Simulation summary

| Crystal | Symmetry | Case | Theory | Result | experiment |
|---|---|---|---|---|---|
| trigonal Mg<sub>2</sub>Ga<sub>2</sub>Se<sub>2</sub>S<sub>3</sub> | P-3m1 | - | DFT-r2SCAN | ΔH<sub>f</sub> -1.18 eV per atom | - |
| Li6In3Sn | P21/m | - | DFT-r2SCAN | shear elastic modulus 23 GPa; E-modulus 56 GPa | - |
| TiVC2 | C2/m | - | DFT-r2SCAN | electrical resistivity at 300 K 34.8 μΩ·cm | - |
| rhombohedral CaGa<sub>2</sub>Sb<sub>2</sub>O<sub>7</sub> | R32 | - | DFT-r2SCAN | theoretical smallest valence-to-conduction band separation at the same k-point 3.73 eV | - |
| Ca3BN3 | P4/mmm | - | r2SCAN+rVV10, averaged at 300 K | avg. m<sub>h</sub>* 0.81 mₑ | - |
| trigonal Fe<sub>2</sub>Co<sub>3</sub>Al | P-3m1 | - | phonons alone in PBEsol, with the spins held in order, at 300 K | phonon-limited electrical resistivity at 300 K 5.15 μΩ·cm; phonon-limited electron MFP at 300 K 27.5 nm | - |
| monoclinic Cs<sub>3</sub>GeTe<sub>3</sub> | C2/c | - | an optimally tuned hybrid (PBE-based, with a spin-orbit correction) | theoretical lowest direct band gap minus fundamental band gap from the optimally tuned hybrid 0.00 eV | - |
| orthorhombic HfRhSi | Pnma | (001) facet | DFT-r2SCAN | vacuum work function 4.40 eV | - |
| CdI2-type germanium(IV) sulfide | - | - | PBEsol, with HSE06's band energies | weighted electron mobility μ(m*<sub>DOS</sub>/m<sub>e</sub>)^(3/2) 180 cm2/V·s; electron mobility along the c axis of a tetragonal, trigonal or hexagonal crystal 35 cm2/V·s | - |
| monoclinic Li<sub>6</sub>Hg<sub>3</sub>In | P2<sub>1</sub>/m | - | DFT-r2SCAN | current spin polarisation (positive for majority spin) 0.00 %; minimum plasma frequency over all directions 4.14 eV; max. eigenvalue of the ω<sub>p</sub> tensor 5.38 eV; resistivity scaling figure of merit ρ<sub>0</sub> × λ 16.9 10⁻¹⁶ Ω m²; resistivity–mean free path product along the most favorable axis 13.9 10⁻¹⁶ Ω m²; resistivity times electron mean free path along the axis where the product is largest 21.8 10⁻¹⁶ Ω m² | - |
| orthorhombic KBaPO<sub>4</sub> (potassium barium phosphate) | Pnma | - | DFT-r2SCAN | bulk elastic modulus 61 GPa | - |
| tetragonal rutile stannic oxide | - | - | DFT-HSE06 | ΔH<sub>f</sub> -1.69 eV per atom | formation enthalpy = -138.8 kcal/mol (rutile) |